* 4H-carborundum, chlorine incorporated on the carbon sublattice next to a vacant carbon site, 4H polytype, charge +2, spin 1/2, on the quasi-cubic site of C and the quasi-cubic site of C, about C1 symmetry, nucleus: C with 4 Si at 1.88 to 2.01 Å, 4.62 Å from the atom with the most spin: HSE smallest-magnitude principal component of the carbon-13 HFC tensor 37.3 MHz, middle principal component of the carbon-13 HFC tensor (ordered by magnitude) 37.5 MHz, A(¹³C) principal value (largest in magnitude) 53.2 MHz, core contribution to A_iso(¹³C) -5.19 MHz